Simulation summary

| Compound | Space group | Case | Method | Remark | Isotropic ¹⁴N hfcc [MHz] | ¹⁴N anisotropic hyperfine constant b (A∥ = a + 2b) [MHz] | ¹⁴N nuclear quadrupole coupling constant [MHz] | Asymmetry parameter of the electric-field-gradient (EFG) tensor | ∫(ρ↑ − ρ↓) dV over the atom's Voronoi cell [electrons] | s-projected spin magnetization within the atom's PAW sphere [electrons] |
|---|---|---|---|---|---|---|---|---|---|---|
| beta-Si3N4 | P63/m | vacancy of N, charge +2, spin 1/2, on the N site with 3 Si at a mean 1.73 Å, about Cs symmetry, nucleus: N with 3 Si at 1.68 to 1.76 Å, 4.71 Å from the atom with the most spin | DFT-HSE06 | this charge is never the stable one | 12.0 | 2.05 | -1.91 | 0.21 | 0.041 | 0.004 |